Crystal & System & Method & Remark & Layer-resolved density of states at E_F for cation layer 7 [per eV per cation] & Layer-resolved density of states at E_F for cation layer 8 [per eV per cation] \\
\hline
w-Al₀.₆₇Sc₀.₃₃N(0001) capacitor (Mo(110) electrodes, shorted, V = 0) & 8 cation planes thick, ordered alloy with zigzag chains of the rarer cation, bcc Mo strained to fit the film, abrupt single-domain model, with Ta in place of the metal of the electrode's first plane at its top interface, polarized toward the top interface, planes counted from the interface that the polarization points away from & r²SCAN+rVV10 & not checked against measurements & 0.0080 & 0.052 \\